Calculated properties

r2SCAN+U+rVV10 run on tetragonal RbCu3O4 (P4/mmm) finished: energy of formation = -0.9 eV per atom
r²SCAN run on orthorhombic ordered Hf0.5Zr0.5O2(111) (Pban) finished: surface energy = 1.3 J/m²